Calculated properties

Compound	Space group	Method	Remark	Magnetic moment per atom [μB/atom]
BaSnMoO6	P-1	r²SCAN	-	0.00
Cr6Pt	C2/m	r²SCAN	-	0.00
Li2Fe2Ru2O9	P-3c1	r²SCAN	-	0.00
MnRuO3(SO4)	P-1	HSE06+D3	-	0.40
InW2N5	Cmcm	r²SCAN	-	0.00
Ba2HfReN5	C2/m	r²SCAN	-	0.00
Ca4TiO5	C2/m	r2SCAN+U	-	0.00
KBiTc2O6	Pmn21	r2SCAN+rVV10	-	0.00
BaSm2Mn2Sb4	I-42d	r²SCAN	4f moments left out	0.00
SrCoPdP2	C2/m	r²SCAN	the magnetic order is undecided	0.00
Ru3S5F2	R-3	r2SCAN+rVV10	the magnetic order is undecided	0.07
Nd2Pd3Sb4	Cmce	r2SCAN+rVV10	4f moments left out	0.00
Cs4PtAu2	I-42d	HSEsol	-	0.00
BiRhO4	I41md	r²SCAN	-	0.00
Sc2N	R-3m	r²SCAN	-	0.00
NaSn	R-3m	r²SCAN	-	0.00
NiRh2Sb3	Pnma	r2SCAN+rVV10	-	0.00
CoTa2O7	P-1	r2SCAN+U+rVV10	-	0.00
Rh2Si3Bi	P2/m	r²SCAN	-	0.00
BaBiSbSe2	P3m1	r²SCAN	-	0.00
K2Sr6CrTi4Os3O24	R-3m	r2SCAN+U	-	0.15
Rh2OS2	R3m	r2SCAN+rVV10	-	0.00
CaCuCoF7	Imma	r2SCAN+U	-	0.00
Al3O4	P63/mmc	r²SCAN	-	0.00
Mo2FeB2	P-6m2	r²SCAN	-	0.00
Zr3CO4	Cmcm	r2SCAN+rVV10	-	0.00
MgBe3C2	P63mc	r2SCANh	-	0.00
V3AlN	Cmcm	r²SCAN	the magnetic order is undecided	0.00
NaV3O5	Cmcm	r²SCAN	-	0.00
Sc4Se5	C2/m	r2SCAN+rVV10	-	0.00
Mn2Fe2Co	I4/mmm	r²SCAN	-	0.00
Mn2Ni3Ga	P63/mmc	r²SCAN	-	0.00